tetragonal Ca2ZnNSb [#123] by DFT-r2SCAN -> a-axis lattice constant 4.991 Å, lattice parameter c 4.022 Å, crystal density 4.662 g/cm3, mean NN distance 2.444 Å
B1 indium monoarsenide, -2% isotropic strain within the (001) plane by r2SCAN+SOC -> average DOS within approximately ±0.2 eV of the Fermi level 0.517 states/eV per atom, avg. Fermi velocity vF 7.799 10⁵ m/s, strain energy per atom 10.97 meV/atom, mean biaxial stress (tension positive) -4.038 GPa
tetragonal Sr2InO3F [#129] by HISS -> CBM effective mass 0.39 m₀
Ir2C [Pnnm] by MACE-MPA-0 (machine-learned potential) (remark: without LO-TO splitting) -> highest phonon wavenumber at q = 0 (without LO–TO splitting) 402 cm-1